Calculated properties

Within DFT (r2SCAN), HfTiCoCu (F-43m) is found to have a free-carrier plasma energy without interband screening of 4.02 eV, a lowest plasmon energy of 14.69 eV, a solar energy absorption of an opaque layer of 45 %, a daylight transmission at 10 nm thickness of 36 % and a mean ε2 over 800–2500 nm (interband only, no Drude term) of 39. Within DFT (r2SCAN), Y2Pd4InGe3 (P-4m2, #115) (remark: metallic, and in good metals electrons carry most of the heat) is found to have a Pugh ratio (K/G) of 3.53, a compressional wave velocity of 4.47 km/s, a shear wave velocity of 2.03 km/s, a mean sound speed of 2.29 km/s, a θD of 255 K and a minimum phonon thermal conductivity of 0.67 W/(m·K). Ce3Sn7 (Cmmm, #65) was studied in DFT (r2SCAN), where its average volume per atom equals 27.5 Å3/atom. Li2SrSiTe4 (I-42m, #121) was studied in r²SCAN+rVV10, where its number of 3p electrons per silicon atom in filled states equals 2.5, its number of 5s electrons per tellurium atom in filled states equals 1.8, its occupied Te 5s band centre relative to the VBM equals -10.78 eV, its number of 5p electrons per tellurium atom in filled states equals 4.8 and its occupied Te 5p band centre relative to the VBM equals -2.17 eV. Within r²SCAN+U, Li8CoO6 (P63cm) is found to have a Co local moment of 2.99 Bohr magnetons. Within DFT (r2SCAN), Cd6PdO8 (Fm-3m, #225) is found to have a conduction-band effective mass of 0.23 m0. Ni3Si2 (Cmcm, #63) was studied in DFT (r2SCAN), where its worst-axis ρ0λ equals 42.6 ×10⁻¹⁶ Ω m². Y3Mg4Au4 (Immm) was studied in DFT (r2SCAN), where its modulus of elasticity in shear equals 18.6 GPa, its E-modulus equals 51.3 GPa, its Poisson coefficient equals 0.38, its calculated density equals 7.81 g/cm³, its bulk modulus of elasticity equals 72.1 GPa and its Ranganathan–Ostoja-Starzewski anisotropy index equals 2.3.